Computed values

Compound & Symmetry & Case & Theory & Remark & Result \\
\hline
cristobalite-like GeSe2 & I-42d & N on Se's site & HSE & a further charge may be stable; a lower state may be missing; a charge may not be stable; not checked against measurements & upper limit of the stable charge-state range 1 e \\
rhombohedral BaTiO₃ & - & point defect Au(Ba) & r2SCAN with HSE06 band edges & the carriers may be the host's own; a charge may not be stable; this method missed its lab check & upper limit of the stable charge-state range 3 e \\
MgZnSe₂ & P4̄m2 & point defect Nᵢ, alloy with an ordered atomic arrangement & r2SCAN+rVV10 with HSE06 band edges & a lower state may be missing & upper limit of the stable charge-state range 1 e; lower end of the stable charge-state range -1 e \\
MgZn₇Se₈ & F4̄3m & point defect Na(Mg), alloy with an ordered atomic arrangement & r2SCAN with HSE06 band edges & a further charge may be stable; this method missed its lab check & upper limit of the stable charge-state range 0.00 e; lower end of the stable charge-state range -1 e \\
Mg₃CdTe₄ & P4̄3m & point defect Ag(Mg), alloy with an ordered atomic arrangement & HSE & - & upper limit of the stable charge-state range 1 e; lower end of the stable charge-state range -1 e \\
YAG (Y₃Al₅O₁₂) & - & point defect Crᵢ & r2SCAN with HSE06 band edges & a lower state may be missing; a further charge may be stable; a charge may not be stable; the carriers may be the host's own & upper limit of the stable charge-state range 5 e \\
InSb & - & point defect Coᵢ & DD-RSH-CAM & a lower state may be missing; a charge may not be stable; a further charge may be stable; this method missed its lab check & upper limit of the stable charge-state range 2 e \\
Ga₇AlAs₈ & F4̄3m & point defect Mo(Ga), ordered-alloy cell, site 4a, As coordination number 4, mean interatomic distance to these As atoms 2.46 Å & HSE & - & upper limit of the stable charge-state range 1 e; lower end of the stable charge-state range -1 e \\
GaAl₃P₄ & P4̄3m & point defect Pt(Ga), alloy with an ordered atomic arrangement & DD-RSH-CAM & a charge may not be stable & upper limit of the stable charge-state range 2 e \\
Al₇BN₈ & Cm & point defect Moᵢ, alloy with an ordered atomic arrangement & HSE & a lower state may be missing; this method missed its lab check & upper limit of the stable charge-state range 5 e \\
ferroelectric LiNbO₃ & - & point defect In(Nb) & r2SCAN with HSE06 band edges & a further charge may be stable & upper limit of the stable charge-state range 0.00 e \\
Si₂CN₄ & Aea2 & point defect Pd(Si) & DD-RSH-CAM & the carriers may be the host's own; a charge may not be stable & upper limit of the stable charge-state range 2 e \\